DFT results

Sb2Se2Te (R3m), sheet, 3 layers; PBE0@PBE (remark: doubtful: the step to a band edge, which was taken from another method's bands, may not hold here); VBM depth below vacuum: 5.75 eV
magnesium metasilicate(112̄0) slab (R3c, no. 161), film thickness 7.3 Å; r2SCAN+rVV10; VBM depth below vacuum: 6.94 eV